Calculated properties

At the r²SCAN level, K6Si2O7 [P21/c, no. 14] (+2.4% [010] uniaxial strain) shows a CBM effective mass of 0.48 mₑ.